First-principles data

Formula & Symmetry & Case & Functional & Remark & Result & experimental value \\
\hline
CaCd$_3$ intermetallic & Pm-3m, no. 221 & neutral cadmium interstitial, 32-atom simulation cell, Cd-rich chemical potentials & SCAN & doubtful: it includes the strain energy of another functional's geometry & defect formation enthalpy ΔH$_f$ -1.87 eV & - \\
TiNbMo$_2$ intermetallic & C2/m, no. 12 & neutral vacant molybdenum site, 32-atom host supercell & PBE & - & average outward displacement of the defect's nearest neighbors -0.019 angstrom; maximum host-atom displacement Δr$_{max}$ 0.132 angstrom & - \\
wurtzite BeO & P63mc & (10-10) surface, 9.3 Å film & AM05 & doubtful: it includes the strain energy of another functional's geometry & surface energy γ 2.00 J/m2 & - \\
indium gallium sulfide (InGaS$_2$) & R3m, no. 160 & ultrathin sheet, thickness of 2 layers & r2SCAN+rVV10 & doubtful & ionization energy 6.65 eV & - \\
α-B2O3 & P3121 & neutral O vacancy (site 1 of 2), 45-atom cell & PBEsol & - & average outward displacement of the defect's nearest neighbors -0.291 angstrom; maximum host-atom displacement Δr$_{max}$ 0.492 angstrom & - \\
Sc2Se2Te & R3m & sheet, 3 layers & r2SCAN+rVV10 & - & calculated electronic band gap 0.46 eV & - \\
Au$_3$Ag intermetallic & C2/m, no. 12 & (0 1 0) slab, 8.6 Å thin film & PBEsol & - & surface energy γ 1.21 J/m2 & - \\
CsCl-type nickel monoaluminide & - & (1 1 0) slab, 16.4 Å thin film & PBEsol & - & calculated electronic band gap 0.00 eV & bulk NiAl (CsCl structure, Pm-3m): band gap = 0 eV (metallic, no gap) \\
Ge3 H1 & - & ultrathin sheet, outermost H replaced by F & PBEsol & - & ionization energy 7.08 eV & - \\
Cs2 F5 H1 Mn1 & I4mm, no. 107 & - & HSE06 & - & largest atomic spin magnetic moment 3.047 Bohr magnetons & - \\
zinc-blende SiGe & F-43m & (110) surface, 3.9 Å film, hydrogen-capped & PBEsol & - & conduction band minimum below the vacuum level 2.87 eV & - \\
Al1 B3 Mg6 S12 & Pm, no. 6 & - & PBE & - & effective mass of electrons 1.18 mₑ & - \\